## Ta2Co3Ge (P63/mmc)
DFT (PBE) results
unit cell dimension a: 4.889 Å
c: 7.638 Å

## Mg2NiRhO5 (Cc, No. 9)
PBE+U results
unit cell dimension a: 14.86 Å
b-axis length: 5.288 Å
c: 5.416 Å
lattice angle β of the conventional cell: 110.5 deg

## Ni3Al4 (C2/m, No. 12), under uniaxial strain of -0.5% in the [001] direction
DFT (PBE) results
unit cell dimension a: 11.46 Å
b-axis length: 3.888 Å
c: 4.776 Å
calculated density: 4.656 g/cm^3
avg. NN distance rNN: 2.415 Å
shortest Ni nearest-neighbour distance: 2.405 Å

## Pd3Ni5 (Pm, No. 6), (001) biaxial strain, ε = +1.2%
DFT (PBEsol) results
unit cell dimension a: 4.535 Å
b-axis length: 2.646 Å
c: 8.241 Å
calculated density: 10.29 g/cm^3
avg. NN distance rNN: 2.477 Å
shortest Pd nearest-neighbour distance: 2.530 Å

## AuHO (Aem2, No. 39)
PBE+D3(BJ) results
remark: doubtful
unit cell dimension a: 4.096 Å

## ZrCrNbN3 (Imm2), at 16 GPa
DFT (PBEsol) results
unit cell dimension a: 3.028 Å
b-axis length: 4.321 Å
c: 9.005 Å
calculated density: 7.840 g/cm^3
avg. NN distance rNN: 2.084 Å
mean Zr-site bond distance (CN = 6): 2.182 Å

## tetragonal germanium dioxide, (001) biaxial strain, ε = +2.25%
DFT (PBE) results
unit cell dimension a: 4.587 Å
c: 2.872 Å
calculated density: 5.750 g/cm^3
avg. NN distance rNN: 1.895 Å
shortest Ge nearest-neighbour distance: 1.895 Å
longest Ge–X distance (X = first-shell neighbor): 2.007 Å
experiment: unstrained GeO2 (argutite (tetragonal), P42/mnm): a = 4.395, c = 2.852 Å; unstrained GeO2 (rutile structure, P42/mnm): density 6.279 g/cm³ (298 K)

## HfZrTi2O8 (P422), -3% uniaxial strain along [110]
r2SCAN meta-GGA results
unit cell dimension a: 5.041 Å
c: 4.894 Å
calculated density: 6.596 g/cm^3
avg. NN distance rNN: 1.916 Å
shortest O nearest-neighbour distance: 1.867 Å
longest O–X distance (X = first-shell neighbor): 1.871 Å

## ordered ZrSi0.5Ge0.5O4 (Pmmm, No. 47)
DFT (PBEsol) results
unit cell dimension a: 3.022 Å
b-axis length: 6.511 Å
c: 6.638 Å
calculated density: 5.227 g/cm^3
avg. NN distance rNN: 1.923 Å
shortest Zr nearest-neighbour distance: 2.002 Å

## Mn2W2O7 (C2/m, No. 12)
PBE+U results
unit cell dimension a: 12.16 Å
b-axis length: 3.880 Å
c: 6.470 Å
lattice angle β of the conventional cell: 91.40 deg

## LuNi4C4 (P42/n)
DFT (PBE) results
unit cell dimension a: 6.896 Å
c: 3.835 Å

## NiFe (P-6m2, No. 187)
DFT (PBEsol) results
unit cell dimension a: 2.479 Å
c: 4.070 Å
calculated density: 8.781 g/cm^3
avg. NN distance rNN: 2.479 Å
shortest Fe nearest-neighbour distance: 2.479 Å
longest Fe–X distance (X = first-shell neighbor): 2.488 Å
experiment: NiFe (tetrataenite, P4/mmm): density 8.275 g/cm³ (calculated from cell)

## ordered In0.5Ga0.5AlO3 (R3, No. 146), under uniaxial strain of -1.5% in the [11-20] direction
DFT (PBE) results
unit cell dimension a: 5.073 Å
c: 13.53 Å
calculated density: 5.584 g/cm^3
avg. NN distance rNN: 1.917 Å
shortest Ga nearest-neighbour distance: 1.959 Å
longest Ga–X distance (X = first-shell neighbor): 2.108 Å

## SrCr2Si2O8 (P-3c1, No. 165)
PBE+U results
unit cell dimension a: 5.257 Å
c: 16.37 Å

## ordered GaSe0.625S0.375 (Cm, No. 8), (100) biaxial strain, ε = -1.2%
r2SCAN+D3(BJ) results
unit cell dimension a: 32.55 Å
b-axis length: 3.645 Å
c: 6.307 Å
calculated density: 4.739 g/cm^3
avg. NN distance rNN: 2.373 Å
shortest S nearest-neighbour distance: 2.324 Å

## Ba2Hf2P3Cl3 (P-6m2, No. 187)
DFT (PBEsol) results
unit cell dimension a: 6.687 Å
c: 6.146 Å
calculated density: 5.797 g/cm^3
avg. NN distance rNN: 2.729 Å
shortest Hf nearest-neighbour distance: 2.536 Å
longest Hf–X distance (X = first-shell neighbor): 2.742 Å